Calculated properties

1. amorphous InGaZnO4 of low density (5.24 g/cm³), In atom (bonded to 5 O at 1.99 to 2.35 Å), defect-free, quenched sample 4: HSE06 on r2SCAN geometries (remark: such values missed their lab check, which had only other elements; a learned potential made the glass; the sign means little, as η is near 1) ¹¹⁵In quadrupole coupling C_Q (eQV_zz/h) -235 MHz